Calculated properties

crystal & symmetry & system & method & remark & result \\
\hline
TaCoAl2 intermetallic & P4/mmm & (110) facet, film thickness 12.0 Å & DFT (LDA) & doubtful: it includes the strain energy of another functional's geometry & surface energy γ 2.65 J m⁻² \\
Y3PdPtCd4 intermetallic & Cm & - & PET-OMAD-S (machine-learned potential) & - & S-wave velocity of the polycrystalline material 1.795 km s⁻¹; elastic-constant Debye temperature T_D 213.8 K \\
Ga12Al9GeP20 & P3 & - & DFT (r2SCAN) & - & calculated largest gap near E_F 1.705 eV; calculated HOMO-LUMO gap 0.000 eV \\
ScAs3S6 & P2_1/m & silicon atom occupying an arsenic lattice site (SiAs) (site 3 of 3), sublattice concentration 1/12 & rVV10 & - & substitution energy E_sub 0.01 eV \\
Mg6Pd5Sn intermetallic & Immm & (010) facet, film thickness 10.0 Å & DFT-PBEsol & - & density of states within about 0.2 eV of the Fermi energy 0.364 states/eV per atom \\
barium silver oxide Ba2AgO3 & Immm & lead atom occupying a silver lattice site (PbAg), dopant: Pb, 11.1% & HISS & - & density of states within about 0.4 eV of the Fermi energy 0.057 states/eV per atom \\
barium bismuth tantalum oxide Ba2BiTaO6 & R-3 & vanadium atom occupying a bismuth lattice site, sublattice concentration 1/4 & LC-ωPBE & - & calculated HOMO-LUMO gap 7.235 eV; total spin moment per cell 2 μ_B; maximum atom-resolved spin moment 1.737 μ_B \\
CaMgPt2Al intermetallic & I-4m2 & - & hybrid DFT (HSE06) & doubtful: it includes the strain energy of another functional's geometry & ΔE_f -0.98 eV atom⁻¹ \\
Pb4F7I & Cmcm & neutral lead-site vacancy (VPb) (4-fold site), 24 atoms per supercell, pure elements as reference & SevenNet-l3i5 (machine-learned potential) & - & formation enthalpy 4.83 eV \\
ScTaAu8 & P4/m & - & AM05 & - & density of states within about 0.4 eV of the Fermi energy 0.378 states/eV per atom \\
15R-SiC & R3m & gold atom occupying a silicon lattice site (AuSi) (site 2 of 5), sublattice concentration 1/20 & DFT (r2SCAN) & - & total spin moment per cell 1 μ_B; maximum atom-resolved spin moment 0.178 μ_B \\
Y2ZnAl & Fm-3m & neutral Zn-on-Al antisite, 32-atom cell, from the pure elements & DFT-PBEsol & - & formation enthalpy 0.21 eV \\
strontium bismuth phosphide Sr4BiP2 & I-42d & lead atom occupying a bismuth lattice site (PbBi), sublattice concentration 1/4 & DFT-PBEsol & - & density of states within about 0.4 eV of the Fermi energy 0.614 states/eV per atom \\
Ge3Si2C(11-20) & P3m1 & film thickness 9.2 Å & hybrid DFT (HSE06) & - & E_vac − E_CBM 4.41 eV \\
Ta6Ga5 intermetallic & P6_3/mmc & neutral native gallium interstitial (Ga_i), 44-atom supercell & optPBE-vdW & - & density of states within about 0.4 eV of the Fermi energy 0.389 states/eV per atom \\
Sn3Ge3Si & Cm & neutral tin-site vacancy (VSn) (site 5 of 6), 42-atom supercell & DFT-PBEsol & - & density of states within about 0.4 eV of the Fermi energy 0.215 states/eV per atom \\